{"formula": "oxygen vacancy (V_O) close to the interface between amorphous SiO2 and amorphous InGaZnO4 (model 2)", "case": "1.2 Å into the amorphous InGaZnO4 from interface 1, total charge 0, reaction: the O vacancy + H2 → 2 H on its cations", "xc": "RPBE", "remark": "one path at one site in one model; not checked against measurements", "E_a,fwd [eV]": 1.02}